Computed values

We ran r2SCAN on Heusler Cu2ZrIn and found that its mean Bader atomic volume of copper is 15.8 Å^3, its mean Bader atomic volume of zirconium is 14.5 Å^3 and its mean Bader atomic volume of indium is 19.0 Å^3. When HfPd6Zn5 [Cmmm] is calculated with r2SCAN, the mean Bader atomic volume of hafnium is 12.4 Å^3, the mean Bader atomic volume of palladium is 17.3 Å^3 and the mean Bader atomic volume of zinc is 11.8 Å^3. We ran r2SCAN on Mg3Zr2Pt2 [R-3m] and found that its mean Bader atomic volume of magnesium is 7.0 Å^3, its mean Bader atomic volume of zirconium is 16.3 Å^3 and its mean Bader atomic volume of platinum is 42.3 Å^3. We ran r2SCAN on Ba12SrPd7 [R-3] and found that its mean Bader atomic volume of barium is 46.0 Å^3, its mean Bader atomic volume of strontium is 22.0 Å^3 and its mean Bader atomic volume of palladium is 43.1 Å^3. When Sr4IrGa3 [Pmm2] is calculated with r2SCAN, the mean Bader atomic volume of strontium is 22.8 Å^3, the mean Bader atomic volume of iridium is 39.8 Å^3 and the mean Bader atomic volume of gallium is 35.4 Å^3. We ran r2SCAN on V4Ni2N [Fd-3m] and found that its mean Bader atomic volume of vanadium is 10.3 Å^3, its mean Bader atomic volume of nickel is 13.8 Å^3 and its mean Bader atomic volume of nitrogen is 9.7 Å^3. When Cs3SnCl6 [P21/c] is calculated with r²SCAN+rVV10, the mean Bader atomic volume of cesium is 39.2 Å^3, the mean Bader atomic volume of tin is 16.5 Å^3 and the mean Bader atomic volume of chlorine is 36.1 Å^3. We ran r²SCAN+rVV10 on TaMoSe2S2 [P-6m2] and found that its mean Bader atomic volume of tantalum is 12.6 Å^3, its mean Bader atomic volume of molybdenum is 13.8 Å^3, its mean Bader atomic volume of selenium is 24.0 Å^3 and its mean Bader atomic volume of sulfur is 23.1 Å^3. We ran r2SCAN on Ag6Ge2O7 [P21] and found that its mean Bader atomic volume of silver is 18.6 Å^3, its mean Bader atomic volume of germanium is 7.7 Å^3 and its mean Bader atomic volume of oxygen is 13.0 Å^3. We ran r2SCAN on olivine-type Mg2SiSe4 and found that its mean Bader atomic volume of magnesium is 6.2 Å^3, its mean Bader atomic volume of silicon is 8.5 Å^3 and its mean Bader atomic volume of selenium is 35.8 Å^3. When LiCr2(PO4)3 [Cc] is calculated with r²SCAN+U, the mean Bader atomic volume of lithium is 3.5 Å^3, the mean Bader atomic volume of chromium is 6.7 Å^3, the mean Bader atomic volume of phosphorus is 2.8 Å^3 and the mean Bader atomic volume of oxygen is 15.2 Å^3. We ran r²SCAN+rVV10 on Mn3SbTe3 [P63/m] and found that its mean Bader atomic volume of manganese is 13.1 Å^3, its mean Bader atomic volume of antimony is 28.6 Å^3 and its mean Bader atomic volume of tellurium is 37.1 Å^3. We ran r2SCAN on Ca2Rh4CuAs3 [P-4m2] and found that its mean Bader atomic volume of calcium is 13.1 Å^3, its mean Bader atomic volume of rhodium is 19.5 Å^3, its mean Bader atomic volume of copper is 13.5 Å^3 and its mean Bader atomic volume of arsenic is 18.7 Å^3. When thortveitite-type Mn2P2O7 is calculated with r²SCAN+U, the mean Bader atomic volume of manganese is 10.6 Å^3, the mean Bader atomic volume of phosphorus is 2.7 Å^3 and the mean Bader atomic volume of oxygen is 14.3 Å^3. When CsCoAmSe3 [Cmcm] is calculated with r²SCAN+rVV10, the mean Bader atomic volume of cesium is 37.6 Å^3, the mean Bader atomic volume of cobalt is 14.2 Å^3, the mean Bader atomic volume of americium is 20.3 Å^3 and the mean Bader atomic volume of selenium is 35.6 Å^3. When BaGdZn3GaO7 [P63mc] is calculated with r2SCAN, the mean Bader atomic volume of barium is 25.6 Å^3, the mean Bader atomic volume of gadolinium is 14.5 Å^3, the mean Bader atomic volume of zinc is 10.7 Å^3, the mean Bader atomic volume of gallium is 8.7 Å^3 and the mean Bader atomic volume of oxygen is 14.5 Å^3.